DFT results

PrLuO3 perovskite | r2SCAN shifted to the HSE06 gap (remark: 4f levels left out) | threshold energy for direct absorption of 1 per micrometer: 6.27 eV | calculated absorption onset relative to the band gap: 0.10 eV | threshold energy for direct absorption of 10 per micrometer: 6.53 eV | α at 589 nm (direct transitions only): 0.00 per μm | ideal solar cell efficiency for a 0.5 μm thick absorber with direct absorption only: 0.0 %
MnGeO3 (No. 15) | r2SCAN+U shifted to the HSE06 gap | threshold energy for direct absorption of 1 per micrometer: 3.47 eV | calculated absorption onset relative to the band gap: 0.86 eV | threshold energy for direct absorption of 10 per micrometer: 4.70 eV | α at 589 nm (direct transitions only): 0.00 per μm | ideal solar cell efficiency for a 0.5 μm thick absorber with direct absorption only: 1.6 %
VAsO2Br (No. 11) | r2SCAN+U shifted to the HSE06 gap | threshold energy for direct absorption of 1 per micrometer: 3.92 eV | calculated absorption onset relative to the band gap: 0.28 eV | threshold energy for direct absorption of 10 per micrometer: 5.25 eV | α at 589 nm (direct transitions only): 0.00 per μm | ideal solar cell efficiency for a 0.5 μm thick absorber with direct absorption only: 0.2 %
NbO(AsO4) (P4/n) | r2SCAN shifted to the HSE06 gap | threshold energy for direct absorption of 1 per micrometer: 5.33 eV | calculated absorption onset relative to the band gap: 0.49 eV | threshold energy for direct absorption of 10 per micrometer: 5.73 eV | α at 589 nm (direct transitions only): 0.00 per μm | ideal solar cell efficiency for a 0.5 μm thick absorber with direct absorption only: 0.0 %
Ba3Al2F12 (Pnnm) | r2SCAN shifted to the HSE06 gap | threshold energy for direct absorption of 1 per micrometer: 9.50 eV | calculated absorption onset relative to the band gap: 0.28 eV | threshold energy for direct absorption of 10 per micrometer: 10.47 eV | α at 589 nm (direct transitions only): 0.00 per μm | ideal solar cell efficiency for a 0.5 μm thick absorber with direct absorption only: 0.0 %
BiOF (No. 57) | r2SCAN shifted to the HSE06 gap + SOC | threshold energy for direct absorption of 1 per micrometer: 4.47 eV | calculated absorption onset relative to the band gap: 0.52 eV | threshold energy for direct absorption of 10 per micrometer: 5.08 eV | α at 589 nm (direct transitions only): 0.00 per μm | ideal solar cell efficiency for a 0.5 μm thick absorber with direct absorption only: 0.0 %
K2PmInCl6 (No. 146) | r2SCAN+rVV10 shifted to the HSE06 gap (remark: 4f levels left out) | threshold energy for direct absorption of 1 per micrometer: 4.48 eV | calculated absorption onset relative to the band gap: 0.04 eV | threshold energy for direct absorption of 10 per micrometer: 4.53 eV | α at 589 nm (direct transitions only): 0.00 per μm | ideal solar cell efficiency for a 0.5 μm thick absorber with direct absorption only: 0.0 %
MnPS3 (P-31m) | r2SCAN+rVV10 shifted to the HSE06 gap | threshold energy for direct absorption of 1 per micrometer: 3.07 eV | calculated absorption onset relative to the band gap: 0.13 eV | threshold energy for direct absorption of 10 per micrometer: 3.64 eV | α at 589 nm (direct transitions only): 0.00 per μm | ideal solar cell efficiency for a 0.5 μm thick absorber with direct absorption only: 4.1 %
K3PmHo2Se6 (C2/m) | r2SCAN+rVV10 shifted to the HSE06 gap (remark: 4f levels left out) | threshold energy for direct absorption of 1 per micrometer: 3.45 eV | calculated absorption onset relative to the band gap: 0.76 eV | threshold energy for direct absorption of 10 per micrometer: 3.57 eV | α at 589 nm (direct transitions only): 0.00 per μm | ideal solar cell efficiency for a 0.5 μm thick absorber with direct absorption only: 1.2 %
Na2LiVCl6 (No. 146) | r2SCAN+U shifted to the HSE06 gap | threshold energy for direct absorption of 1 per micrometer: 3.11 eV | calculated absorption onset relative to the band gap: 0.14 eV | threshold energy for direct absorption of 10 per micrometer: 4.26 eV | α at 589 nm (direct transitions only): 0.00 per μm | ideal solar cell efficiency for a 0.5 μm thick absorber with direct absorption only: 1.5 %
Ga3O3(AsO4) (No. 160) | r2SCAN shifted to the HSE06 gap | threshold energy for direct absorption of 1 per micrometer: 4.75 eV | calculated absorption onset relative to the band gap: 0.11 eV | threshold energy for direct absorption of 10 per micrometer: 5.96 eV | α at 589 nm (direct transitions only): 0.00 per μm | ideal solar cell efficiency for a 0.5 μm thick absorber with direct absorption only: 0.0 %
Tl2SrZnF6 (C2/m) | r2SCAN shifted to the HSE06 gap | threshold energy for direct absorption of 1 per micrometer: 5.40 eV | calculated absorption onset relative to the band gap: 0.12 eV | threshold energy for direct absorption of 10 per micrometer: 5.65 eV | α at 589 nm (direct transitions only): 0.00 per μm | ideal solar cell efficiency for a 0.5 μm thick absorber with direct absorption only: 0.0 %
Sc2(SO3)3 (P63/m) | r2SCAN shifted to the HSE06 gap | threshold energy for direct absorption of 1 per micrometer: 5.31 eV | calculated absorption onset relative to the band gap: 0.21 eV | threshold energy for direct absorption of 10 per micrometer: 5.95 eV | α at 589 nm (direct transitions only): 0.00 per μm | ideal solar cell efficiency for a 0.5 μm thick absorber with direct absorption only: 0.0 %
FeSb3(PO4)6 (No. 146) | r2SCAN+U shifted to the HSE06 gap | threshold energy for direct absorption of 1 per micrometer: 4.74 eV | calculated absorption onset relative to the band gap: 0.08 eV | threshold energy for direct absorption of 10 per micrometer: 5.10 eV | α at 589 nm (direct transitions only): 0.00 per μm | ideal solar cell efficiency for a 0.5 μm thick absorber with direct absorption only: 0.0 %
ordered K1.5Na0.5TeO4 (No. 164) | r2SCAN shifted to the HSE06 gap | threshold energy for direct absorption of 1 per micrometer: 4.89 eV | calculated absorption onset relative to the band gap: 0.38 eV | threshold energy for direct absorption of 10 per micrometer: 5.26 eV | α at 589 nm (direct transitions only): 0.00 per μm | ideal solar cell efficiency for a 0.5 μm thick absorber with direct absorption only: 0.0 %
YBi(PO4)2 (No. 119) | r2SCAN shifted to the HSE06 gap | threshold energy for direct absorption of 1 per micrometer: 6.24 eV | calculated absorption onset relative to the band gap: 0.00 eV | threshold energy for direct absorption of 10 per micrometer: 6.39 eV | α at 589 nm (direct transitions only): 0.00 per μm | ideal solar cell efficiency for a 0.5 μm thick absorber with direct absorption only: 0.0 %